DFT results

Task: estimate the r2SCAN+rVV10 result for rearranged OH-terminated amorphous InGaZnO4 after adsorption of 5.2 HCl/nm² (lateral cell area of 1.16 nm²) (remark: a rebuilt layer, which a real surface needn't reach; one patch of a glass that a learned potential made).
Answer: pre-modification mean Bader charge of surface In that becomes bonded to 1 added Cl 1.98 e, average Bader charge on surface In atoms with 1 added Cl, after surface modification 1.94 e, initial mean bond distance to back-bonded O neighbours, intact bonds, for surface In that takes up 1 added Cl 2.182 Å and mean d(In–O) of intact back bonds, post-modification, surface In with 1 added Cl 2.229 Å

Q: What does r2SCAN+rVV10 give for TiN (100) surface, bare before adsorption, with 8.4 × 10¹⁴ F atoms/cm² adsorbed (lateral cell area of 0.71 nm²)?
A: The pre-modification mean Bader charge of surface Ti that becomes bonded to 1 added F is 1.84 e, the average Bader charge on surface Ti atoms with 1 added F, after surface modification is 2.10 e, the initial mean bond distance to back-bonded N neighbours, intact bonds, for surface Ti that takes up 1 added F is 2.092 Å and the mean d(Ti–N) of intact back bonds, post-modification, surface Ti with 1 added F is 2.167 Å.

Q: What does r2SCAN+rVV10 give for reconstructed hydroxylated hexagonal La2O3(0001) with OH groups after adsorption of 1.7 HCl/nm² (lateral cell area of 1.20 nm²) (remark: a rebuilt layer, which a real surface needn't reach)?
A: The pre-modification mean Bader charge of surface O that becomes bonded to 1 added H is -1.38 e, the average Bader charge on surface O atoms with 1 added H, after surface modification is -1.36 e, the initial mean bond distance to back-bonded La neighbours, intact bonds, for surface O that takes up 1 added H is 2.553 Å and the mean d(O–La) of intact back bonds, post-modification, surface O with 1 added H is 2.590 Å.

Q: What does r2SCAN+rVV10 give for the initially bare bixbyite Y2O3(111) surface at an adsorbed HF coverage of 1.5 nm⁻² (lateral cell area of 1.94 nm²)?
A: The pre-modification mean Bader charge of surface O that becomes bonded to 1 added H is -1.44 e, the average Bader charge on surface O atoms with 1 added H, after surface modification is -1.36 e, the initial mean bond distance to back-bonded Y neighbours, intact bonds, for surface O that takes up 1 added H is 2.198 Å and the mean d(O–Y) of intact back bonds, post-modification, surface O with 1 added H is 2.442 Å.

Q: What does r2SCAN+rVV10 give for the (111) surface of cubic bixbyite In2O3, initially clean, after substitution of 2 Br for each of 3.4 O atoms per nm² (lateral cell area of 1.78 nm²) (remark: a rebuilt layer, which a real surface needn't reach)?
A: The average Bader atomic charge before the modification, for lifted surface In bonded to 3 of the added Br is 1.91 e and the average Bader atomic charge after the modification, for lifted surface In bonded to 3 of the added Br is 1.55 e.

Q: What does r2SCAN+rVV10 give for aminated monoclinic HfO2(001), with 3.8 bridging NH2 and 3.8 bridging OH per nm², after replacing 2.8 NH2 per nm² by Cl (lateral cell area of 1.05 nm²) (remark: a rebuilt layer, which a real surface needn't reach; the starting surface has a lower form)?
A: The pre-modification mean Bader charge of surface Hf that becomes bonded to 1 added Cl is 2.66 e, the average Bader charge on surface Hf atoms with 1 added Cl, after surface modification is 2.66 e, the initial mean bond distance to back-bonded O neighbours, intact bonds, for surface Hf that takes up 1 added Cl is 2.078 Å and the mean d(Hf–O) of intact back bonds, post-modification, surface Hf with 1 added Cl is 2.104 Å.

Task: estimate the r2SCAN+rVV10 result for an AlN(10-10) slab with 2.2 HF per nm² adsorbed on its originally bare surface (lateral cell area of 0.93 nm²).
Answer: pre-modification mean Bader charge of surface N that becomes bonded to 1 added H -2.42 e, average Bader charge on surface N atoms with 1 added H, after surface modification -2.08 e, initial mean bond distance to back-bonded Al neighbours, intact bonds, for surface N that takes up 1 added H 1.804 Å and mean d(N–Al) of intact back bonds, post-modification, surface N with 1 added H 1.885 Å

Q: What does r2SCAN+rVV10 give for the (2×2) phase of oxygen on Ru(0001) (0.25 monolayer, threefold hcp sites) after fluorine adsorption to a coverage of 11.9 atoms nm⁻² (lateral cell area of 1.01 nm²) (remark: a rebuilt layer, which a real surface needn't reach)?
A: The pre-modification mean Bader charge of surface Ru that becomes bonded to 1 added F is 0.19 e, the average Bader charge on surface Ru atoms with 1 added F, after surface modification is 0.48 e, the bond distance before modification, averaged over the intact back bonds to the O and Ru neighbors of surface Ru that goes on to bind 1 added F is 2.619 Å and the mean bond distance ⟨r⟩ after surface treatment for the surviving backbonds to O and Ru of a surface Ru atom with 1 newly attached F is 2.613 Å.